Crystal & Symmetry & System & Theory & Remark & Result \\
\hline
4H-SiC & - & defect pair of Al replacing Si and the H interstitial, at a cubic (k) Si lattice site, total spin moment 1 μB in the -1 charge state and 0 μB in the -2 charge state & HSE06 + one-dimensional multiphonon theory & one charge is never the lowest (negative U); the pair isn't bound at some charges; from an extrapolated curve; other routes probably dominate; such values missed their lab check badly, and real capture can be far faster & σp (direct multiphonon, 300 K, q = -2) 1e-17 cm²; σp (direct multiphonon, 150 K, q = -2) 1.6e-17 cm²; σp (direct multiphonon, 450 K, q = -2) 1.1e-17 cm²; direct multiphonon hole capture coefficient at 300 K for the defect in charge state -2 9.2e-11 cm³/s; Ea of the hole-capture cross-section σp(T) around 300 K (initial charge state q = -2) 0.00 eV \\
amorphous Ga2O3 & - & O atom (neighbours Ga at 1.83 Å (which has 4 O), Ga at 1.86 Å (4 O), Ga at 1.92 Å (5 O)), defect-free, quenched sample 5, 1 eV broadening, energy scale calibrated to ZnO's measured peak & r2SCAN with a full core hole & not checked against measurements; a learned potential made the glass & O K-edge σ_abs at peak 1 of 2 1.31 Mb; σ_peak (O K-edge, 2nd of 2 peaks) 1.15 Mb \\
bare (111)-oriented rhodium surface & - & ordered monolayer of the amine C6H7N (R-NH2 → RNH2*, R = phenyl), 4.6 × 10¹⁴ molecules/cm², 2 per cell & rev-vdW-DF2 & this kind of calculation missed its lab check; not every molecule is bonded to the surface & molecular layer thickness, taken as the vertical distance from the uncoated surface's top atom to the layer's top atom, H not counted 5.9 Å \\
ordered Hf0.5Zr0.5O2 & P2_1 & Zn replacing Zr, alloy with ordered site occupancies & r2SCAN with HSE06 band edges & the host's gap may be too narrow; the carriers probably lie mostly on the host's atoms & transition level ε(0/-2) measured from the VBM 1.25 eV; transition level ε(0/-2) measured down from the CBM 4.45 eV \\
Ge-H bond breaking of Ge(GeH3)3-H, modeling germanium, by water with the help of H3PO4 in aqueous medium & - & reactants plus 3 explicit H2O, etchant conc. 1 M, direct non-adduct route & r2SCAN-D4/SMD//B3LYP-D4 & this method missed its lab check & ΔGRC relative to isolated reactants (T = 25 °C) 27.2 kJ/mol; free energy barrier measured from the isolated reactants at 25 °C for forming Ge–O and breaking Ge–H with 3 H transfers 142.9 kJ/mol; Gibbs energy ΔG of the post-reactive complex relative to the reactants at infinite separation (25 °C) 28.0 kJ/mol \\
Ru(MeCp)2 adsorbed on Ru(0001) precovered with 7.5 O per nm² & - & 1.59 nm² cell & RPBE//rev-vdW-DF2 & the same calculation in rev-vdW-DF2 missed its lab check on clean surfaces & surface binding energy of the adsorbate, Eb (negative if bound) 0.49 eV; coverage-induced change in adsorption energy from the clean surface (positive if weaker) 0.00 eV \\
reaction MoH2Cp2* + O* → MoH2(cyclo[CCHCHCHCH])(Cp)* + OH* on Mo(110) precovered with 6.8 O per nm² & - & cell cross-section 1.75 nm^2 & optB88-vdW//rev-vdW-DF2 & the same calculation in rev-vdW-DF2 missed its lab check on clean surfaces' barriers; an adsorbate's ring lies on the surface, and has nearly left its metal & transition-state energy relative to the separately adsorbed reactants 1.55 eV \\
Ni2Si(100) (δ phase, Ni termination) with H on one top-plane Ni site & - & axes b < a < c, H sits at the side of the vacancy, whose formation is included & RPBE on rescaled rev-vdW-DF2 geometries & the same calculation in rev-vdW-DF2 missed its lab check on pure metals & segregation energy ΔE_seg referenced to a like site 4.4 Å beneath the surface (negative values favour this site) -1.39 eV \\